HISS predicts that N substituting for O, with F added, near the a-HfO2/a-In2O3 interface (0.6 Å deep in a-In2O3, measured from interface 1) (remark: one site in one model; the glass itself may hold the carrier; the defect moves or rebonds away from this site; an unsure charge correction; its depth differs with its charge; the same calculation in HSE06 missed its lab check) has an ε(+4/-2) − E_VBM, a-In2O3 of 2.95 eV.